Formula, Symmetry, Functional, V/N [A^3/atom]
tetragonal Ga₂AgTi, P4/mmm, PBE, 16